Simulation summary

We ran r²SCAN on substitutional Cd at the Σ7 (321)[-111] symmetric tilt grain boundary in fcc Al (coverage of 1 Cd per 0.30 nm² of grain boundary, strained in tension perpendicular to the boundary at 0 K without Poisson contraction, 52-site bicrystal supercell with a smallest lateral dimension of 4.9 Å and boundaries separated by 14 Å) (remark: not checked against measurements) and found that its ideal tensile strength change Δσ<sub>max</sub>/σ<sub>max</sub>(clean GB) is -26.9 %.
We ran RPBE on Mn solute occupying a host-atom site in the Σ5 (210)/[001] symmetric tilt GB of fcc Cu (coverage of 1 Mn per 0.14 nm² of grain boundary, strained in tension perpendicular to the boundary at 0 K without Poisson contraction, 30-site bicrystal supercell with a smallest lateral dimension of 3.6 Å and boundaries separated by 12 Å) (remark: not checked against measurements; too small to tell from the scatter between runs) and found that its ideal tensile strength change Δσ<sub>max</sub>/σ<sub>max</sub>(clean GB) is 1.6 %.